Calculated properties

When LuInH4F2 [I4/mmm] is calculated with DFT (PBEsol), the formation enthalpy is -1.1 eV/atom. When YCo₂NiGa₄ [R3̄m, no. 166] (uniaxial [0001] strain of -1.5%) is calculated with DFT-LDA, the density of states within about 0.2 eV of the Fermi energy is 0.581 states/eV per atom. When CuTi [Pm3̄m, no. 221] (using the CuZr cell parameters) is calculated with DFT-LDA, the density of states within about 0.2 eV of the Fermi energy is 1.207 states/eV per atom, the ⟨v_F⟩ is 2.303 10⁵ m/s, the spin polarisation near the Fermi level is -3.31 % and the maximum local spin moment is 0.610 μB. When Pb₂CdBr₆ [P3̄1m, no. 162] is calculated with MS-B86bl, the calculated VBM–CBM gap is 3.2 eV.